First-principles data

## YCu2GeSi in I4mm, No. 107
PBEsol results
N(E) within ~0.2 eV of EF: 0.232 states/eV per atom
G_VRH: 70.25 GPa
Young's modulus (Voigt–Reuss–Hill average): 176.7 GPa
elastic stiffness coefficient c11: 208.6 GPa
elastic stiffness coefficient c12: 57.05 GPa
elastic stiffness coefficient c13: 90.04 GPa

## Y2CuZnAs2O2 in P-4m2, No. 115, +2.4% biaxial strain in the (110) plane, other dimensions held
r2SCAN+D3(BJ) results
N(E) within ~0.2 eV of EF: 0.178 states/eV per atom
strain energy per atom: 11.32 meV/atom
mean in-plane stress σ∥ (positive = tensile): 4.311 GPa

## TiNi5 in Cmmm, No. 65, -2% uniaxial strain along [001]
SOGGA results
N(E) within ~0.2 eV of EF: 1.037 states/eV per atom
strain energy per atom: 2.279 meV/atom
uniaxial stress σ (positive in tension): -3.200 GPa

## Ti2RuZn in P4/mmm, No. 123
M06-SX results
N(E) within ~0.2 eV of EF: 0.141 states/eV per atom

## YTiP2 in R-3m, No. 166
r2SCAN results
N(E) within ~0.2 eV of EF: 0.538 states/eV per atom
average Fermi velocity: 4.229 10⁵ m/s
ħω_p (directional average): 4.225 eV
ωp (basal plane): 4.125 eV
ωp ∥ c: 4.420 eV
bulk resistivity × MFP, directional mean: 13.88 10⁻¹⁶ Ω m²

## VIr in Pm-3m
PBEsol results
N(E) within ~0.2 eV of EF: 1.503 states/eV per atom
average Fermi velocity: 3.088 10⁵ m/s
electron spin polarization in an energy window around EF: 36.97 %
largest local magnetic moment (spin contribution): 1.091 μB

## Au4SnSiBi4 in Pm, +1.5% biaxial strain in the (001) plane
OFR2 results
N(E) within ~0.2 eV of EF: 0.472 states/eV per atom

## FeAgO4 in I-4, No. 82, on the lattice of RuAgO4
optB86b-vdW results
N(E) within ~0.2 eV of EF: 0.603 states/eV per atom
electron spin polarization in an energy window around EF: 88.80 %
largest local magnetic moment (spin contribution): 0.721 μB

## TiNbCo4Al2 in Pmm2, No. 25
r2SCAN results
remark: doubtful: the average over energy may be far from the value at the Fermi level itself, and can even change the other way
N(E) within ~0.2 eV of EF: 0.869 states/eV per atom

## Zr2AgAuZn2 in P-6m2, No. 187, at 7.5 GPa
LDA results
N(E) within ~0.2 eV of EF: 0.521 states/eV per atom

## LaNi2P2 in I4/mmm, No. 139, at 6 GPa
PBEsol results
N(E) within ~0.2 eV of EF: 0.357 states/eV per atom

## Ni5Ge in Cmmm
HSE06 results
N(E) within ~0.2 eV of EF: 0.259 states/eV per atom
electron spin polarization in an energy window around EF: 7.13 %
largest local magnetic moment (spin contribution): 0.876 μB

## SnSi6C in P3m1, No. 156
AM05 results
N(E) within ~0.2 eV of EF: 0.167 states/eV per atom

## Au2AgSn2 in P-3m1, No. 164, on the lattice of Pd2AgSn2
SOGGA results
remark: doubtful
N(E) within ~0.2 eV of EF: 0.343 states/eV per atom

## Ni3InAl2 in P4/mmm, No. 123
r2SCAN results
N(E) within ~0.2 eV of EF: 0.356 states/eV per atom
ħω_p (directional average): 6.408 eV
ωp (basal plane): 6.925 eV
ωp ∥ c: 5.221 eV
bulk resistivity × MFP, directional mean: 9.359 10⁻¹⁶ Ω m²
ρ0λ within the basal plane: 7.875 10⁻¹⁶ Ω m²

## HfLu2Au in P4/mmm, No. 123
WC+SOC results
N(E) within ~0.2 eV of EF: 0.850 states/eV per atom
average Fermi velocity: 3.371 10⁵ m/s